DFT results

optB88-vdW run on hexagonal ordered W₀.₅Mo₀.₅SSe in P6̄m2 finished: bulk modulus = 52 GPa
LDA run on tetragonal Pb₃CGe₂ in I4̄m2 finished: bulk modulus = 55 GPa
LDA run on B2 NiGa finished: bulk modulus = 185 GPa
GGA-PBEsol run on ThB12 in Fm-3m finished: bulk modulus = 238 GPa
PET-OMat-S (machine-learned potential) run on orthorhombic NiCuGe₂ in Pnnm finished: bulk modulus = 119 GPa
r²SCAN run on rhombohedral Bi₄Se₃ in R3̄m finished: bulk modulus = 29 GPa
r²SCAN run on rock-salt RbF finished: bulk modulus = 32 GPa [lab value: bulk modulus = 26.2 GPa (rocksalt, 293 K)]
PET-MAD-S 1.6 (machine-learned potential) run on rhombohedral ZrTa₄C₅ in R3̄m finished: bulk modulus = 248 GPa
MACE-MPA-0 (machine-learned potential) run on tetragonal LaIn₂Sn in P4/mmm finished: bulk modulus = 49 GPa
GGA-PBEsol run on rhombohedral ScInO₃ in R3c finished: bulk modulus = 175 GPa
PET-OMat-S (machine-learned potential) run on orthorhombic Pt₄Ni₂Ge₃ in Amm2 finished: bulk modulus = 168 GPa
LDA run on rhombohedral TaSiC₂ in R3m finished: bulk modulus = 219 GPa
PET-OMat-S (machine-learned potential) run on tetragonal LaMnAu₂ in P4/mmm finished: bulk modulus = 77 GPa
GGA-PBEsol run on InScN2 in P3m1 finished: bulk modulus = 139 GPa
GGA-PBE run on CsBaI3 in Pm-3m, on the lattice of CsPbI3 finished: bulk modulus = 23 GPa
GGA-PBE run on tetragonal ordered AlAs₀.₅Sb₀.₅ in P4̄m2 finished: bulk modulus = 56 GPa